formula; space group; system; functional; remark; result; experimental value
AgGaS4Si; I-4, No. 82; -; DFT-r2SCAN; -; "rms displacement along one axis at 298 K (Ag) 0.151 Å; rms displacement along one axis at 298 K (Ga) 0.102 Å; rms displacement along one axis at 298 K (Si) 0.098 Å; rms displacement along one axis at 298 K (S) 0.112 Å"; -
FLuS; R-3m, No. 166; -; DFT-r2SCAN; -; "mean phonon frequency (Lu) 112 cm-1; mean phonon frequency (S) 247 cm-1; mean phonon frequency (F) 300 cm-1"; -
trigonal F6GeK2; -; holes; r2SCAN + SOC; The holes are so heavy that they may hop rather than move in bands, which the calculation assumes; "Seebeck coefficient at 300 K (doping 1e+18 per cm³) 888 μV/K; Seebeck coefficient at 300 K (doping 1e+19 per cm³) 690 μV/K; Seebeck coefficient at 300 K (doping 1e+20 per cm³) 492 μV/K; Seebeck coefficient at 300 K (doping 1e+21 per cm³) 293 μV/K"; -
In2O(PO4); P-1; electrons; r2SCAN + SOC; -; "Seebeck coefficient at 600 K (doping 1e+18 per cm³) -580 μV/K; Seebeck coefficient at 600 K (doping 1e+19 per cm³) -383 μV/K; Seebeck coefficient at 600 K (doping 1e+20 per cm³) -196 μV/K; Seebeck coefficient at 600 K (doping 1e+21 per cm³) -57 μV/K"; -
NiPtO4; Cmmm; -; r2SCAN+U; -; "mean on site force constant (Ni) 248 N/m; mean on site force constant (Pt) 723 N/m; mean on site force constant (O) 250 N/m"; -
FLiO4PV; P-1, No. 2; -; r2SCAN+U; -; "mean phonon frequency (Li) 324 cm-1; mean phonon frequency (V) 313 cm-1; mean phonon frequency (P) 642 cm-1; mean phonon frequency (O) 515 cm-1; mean phonon frequency (F) 325 cm-1"; -
HfN3P; C2/c, No. 15; at a temperature of 300 K; DFT-r2SCAN; -; "frequency below which heat is carried in 100 nm grains (50%) 112 cm-1; frequency below which heat is carried in 100 nm grains (90%) 412 cm-1"; -
LiAlCl4; P21/c; -; DFT-r2SCAN; -; "rms displacement along one axis at 0 K (Li) 0.116 Å; rms displacement along one axis at 0 K (Al) 0.060 Å; rms displacement along one axis at 0 K (Cl) 0.070 Å"; -
CrKS4Sn; Pm, No. 6; at a temperature of 300 K; DFT-r2SCAN; -; "lattice thermal conductivity 3.4 W/(m K); isotopically pure lattice thermal conductivity 3.4 W/(m K); lattice thermal conductivity in 100 nm grains 2.3 W/(m K); lattice thermal diffusivity 2.2 mm²/s; isochoric heat capacity 1.53 MJ/(m³ K); heat capacity weighted anharmonic linewidth percent of frequency 2.3"; -
O1-NiO2; -; at a temperature of 600 K; r2SCAN+U+rVV10; -; "cubic forces at classical thermal displacements percent of harmonic 16; four phonon percent of heat carrying phonons scattering 7; tunnelling percent of conductivity 0.00"; -
Ag2IF·H2O; P21; -; r2SCAN+rVV10 and r2SCAN; signs depend on the cell's orientation; "piezoelectric strain coefficient (d34) 7.3 pC/N; piezoelectric strain coefficient (d36) 6.1 pC/N"; -
CoMg5O6; C2/m, No. 12; at a temperature of 600 K; r2SCAN+U; -; "lattice thermal conductivity (a) 12 W/(m K); lattice thermal conductivity (b) 11 W/(m K); lattice thermal conductivity (c) 12 W/(m K)"; -
AuCd-type MoPt; -; -; DFT-r2SCAN; -; "electron phonon coupling lambda 0.39; three lowest branches share of lambda 26 %; superconducting temperature 0.33 K; superconducting temperature anisotropic 0.47 K; superconducting temperature by McMillan's formula 0.37 K; superconducting temperature by Allen and Dynes formula 0.37 K"; -
Cl9CsMn4; I41/a, No. 88; at a temperature of 300 K; r2SCAN+U+rVV10; -; "lattice thermal conductivity 0.74 W/(m K); isotopically pure lattice thermal conductivity 0.75 W/(m K); lattice thermal conductivity in 100 nm grains 0.64 W/(m K); lattice thermal diffusivity 0.47 mm²/s; isochoric heat capacity 1.59 MJ/(m³ K); heat capacity weighted anharmonic linewidth percent of frequency 5.2"; -
IrO16Ru7; Immm, No. 71; -; DFT-r2SCAN; -; "compliances at 0 K (S11) 2.32 1/TPa; compliances at 0 K (S22) 2.35 1/TPa; compliances at 0 K (S33) 2.47 1/TPa; compliances at 0 K (S12) 0.13 1/TPa; compliances at 0 K (S13) -0.86 1/TPa; compliances at 0 K (S23) -0.87 1/TPa"; -
AlLaO4Sr; I4mm, No. 107; -; DFT-r2SCAN; -; static dielectric constant 19.7; AlLaO4Sr (K2NiF4 type, I4/mmm): static permittivity 17 (single crystal, 298 K)